| Crystal | Symmetry | System | Functional | Largest shift of a host atom [Å] |
|---|---|---|---|---|
| RbCu4S3 | P4/mmm | neutral S interstitial (S_i), simulation box of 32 atoms | DFT-PBEsol | 0.975 |
| GaAl2PAs2 | Pm | neutral P interstitial (P_i), simulation box of 24 atoms | DFT-PBE | 1.312 |